Calculations on Br4 Co1 F4 Ni3 (Cm, No. 8) with DFT (r2SCAN) (remark: not the ground state; doubtful) yield a CBM effective mass of 3.34 m₀. With DFT (PBEsol), we obtain for B1 Cu2 Ga1 Se1 Te3 (P1, No. 1) a CBM effective mass of 0.20 m₀. Calculations on ordered CdSe0.125Te0.875 (P-4m2, No. 115) with DFT (r2SCAN) yield a CBM effective mass of 0.09 m₀. With DFT (PBEsol), we obtain for Cd1 Te3 Zn2 (Cmc2_1, No. 36) a CBM effective mass of 0.08 m₀.